DFT results

WC gives ZrNbAs2 (P6_3mc) a density of electronic states g(E) within roughly 0.2 eV on either side of the Fermi level of 0.543 states/eV per atom.
HSEsol+SOC gives Nb4GaSi (I422) (using the Zr4GaSi cell parameters) a density of electronic states g(E) within roughly 0.2 eV on either side of the Fermi level of 0.584 states/eV per atom.
r2SCAN-L predicts that orthorhombic Cu2GeSe3 (Imm2) has a density of electronic states g(E) within roughly 0.2 eV on either side of the Fermi level of 0.143 states/eV per atom.
LDA gives ZrPtCuAl (F-43m) a density of electronic states g(E) within roughly 0.2 eV on either side of the Fermi level of 0.364 states/eV per atom and an avg. Fermi velocity vF of 3.736 10⁵ m/s.
r²SCAN gives Gd3ScO (Pm-3m) (at 6 GPa) (remark: not the ground state) a density of electronic states g(E) within roughly 0.2 eV on either side of the Fermi level of 0.911 states/eV per atom, a spin polarisation near the Fermi level of -9.48 % and a max. atomic spin moment ms of 6.953 Bohr magnetons.
rMS-RPBEl gives Au2Ag2In (C2/m) a density of electronic states g(E) within roughly 0.2 eV on either side of the Fermi level of 0.278 states/eV per atom.
r²SCAN gives Nb5VMo2 (C2) (uniaxially strained by -4.5% along [100]) a density of electronic states g(E) within roughly 0.2 eV on either side of the Fermi level of 0.900 states/eV per atom, an E_strained − E_unstrained of 13.09 meV atom⁻¹ and a uniaxial normal stress (compression negative) of -7.579 GPa.
r²SCAN gives Mg4Zn2In (R-3m) a density of electronic states g(E) within roughly 0.2 eV on either side of the Fermi level of 0.360 states/eV per atom.
r2SCAN+D3(BJ)-ATM gives Nb3B4 (Immm) a density of electronic states g(E) within roughly 0.2 eV on either side of the Fermi level of 0.276 states/eV per atom.
r²SCAN gives Ti2WNbRu4 (P4/mmm) a density of electronic states g(E) within roughly 0.2 eV on either side of the Fermi level of 1.308 states/eV per atom.
GGA-PBEsol predicts that MoNi (P4/nmm) has a density of electronic states g(E) within roughly 0.2 eV on either side of the Fermi level of 1.197 states/eV per atom and an avg. Fermi velocity vF of 2.151 10⁵ m/s.
LAK predicts that NiPt2Zn (P4/mmm) has a density of electronic states g(E) within roughly 0.2 eV on either side of the Fermi level of 0.501 states/eV per atom, an avg. Fermi velocity vF of 5.213 10⁵ m/s, a spin polarisation near the Fermi level of -36.83 % and a max. atomic spin moment ms of 0.966 Bohr magnetons.
r²SCAN predicts that MnAu4 (I4/m) has a density of electronic states g(E) within roughly 0.2 eV on either side of the Fermi level of 0.288 states/eV per atom, a spin polarisation near the Fermi level of -6.40 % and a max. atomic spin moment ms of 4.360 Bohr magnetons. In the lab, it shows an ordered moment of 4.15 μB (for Mn, ordered alloy).
HISS gives CaAuZn2Si (I4mm) a density of electronic states g(E) within roughly 0.2 eV on either side of the Fermi level of 0.257 states/eV per atom.
OFR2 gives MoRu3 (Pmm2) a density of electronic states g(E) within roughly 0.2 eV on either side of the Fermi level of 0.907 states/eV per atom and an avg. Fermi velocity vF of 4.557 10⁵ m/s.
GGA-PBEsol predicts that Zr2MoPd (P4/mmm) has a density of electronic states g(E) within roughly 0.2 eV on either side of the Fermi level of 0.651 states/eV per atom, an avg. Fermi velocity vF of 3.780 10⁵ m/s, a Voigt–Reuss–Hill shear modulus of 51.05 GPa, an aggregate Young's modulus Y (VRH) of 138.3 GPa, an elastic modulus C11 of 251.7 GPa and an elastic modulus C12 of 126.0 GPa.
GGA-PBEsol gives Mn4HgSTe4 (R3m) (remark: not the ground state) a density of electronic states g(E) within roughly 0.2 eV on either side of the Fermi level of 0.495 states/eV per atom, a spin polarisation near the Fermi level of -55.85 % and a max. atomic spin moment ms of 4.392 Bohr magnetons.
HSE06 gives ZnGaAl (F-43m) a density of electronic states g(E) within roughly 0.2 eV on either side of the Fermi level of 0.281 states/eV per atom, an avg. Fermi velocity vF of 13.05 10⁵ m/s, a Voigt–Reuss–Hill shear modulus of 19.14 GPa, an aggregate Young's modulus Y (VRH) of 52.17 GPa, an elastic modulus C11 of 78.16 GPa and an elastic modulus C12 of 56.27 GPa.
OFR2 predicts that W2Ta (Cmmm) has a density of electronic states g(E) within roughly 0.2 eV on either side of the Fermi level of 0.433 states/eV per atom.
optB86b-vdW gives ScAuZn2 (Fm-3m) a density of electronic states g(E) within roughly 0.2 eV on either side of the Fermi level of 0.307 states/eV per atom and an avg. Fermi velocity vF of 6.501 10⁵ m/s.
HSE06 gives Sr2Cu2In (Immm) a density of electronic states g(E) within roughly 0.2 eV on either side of the Fermi level of 0.381 states/eV per atom.
GGA-PBEsol gives W3Te (Pm-3n) a density of electronic states g(E) within roughly 0.2 eV on either side of the Fermi level of 0.652 states/eV per atom, a Voigt–Reuss–Hill shear modulus of 75.29 GPa, an aggregate Young's modulus Y (VRH) of 205.1 GPa, an elastic modulus C11 of 399.6 GPa, an elastic modulus C12 of 172.3 GPa and an elastic modulus C44 of 56.82 GPa.
r2SCAN+SOC predicts that Mg4LaAl3 (P4/mmm) has a density of electronic states g(E) within roughly 0.2 eV on either side of the Fermi level of 0.361 states/eV per atom.
vdW-DF-C09 gives ScZr3Al2 (P-4m2) a density of electronic states g(E) within roughly 0.2 eV on either side of the Fermi level of 0.843 states/eV per atom.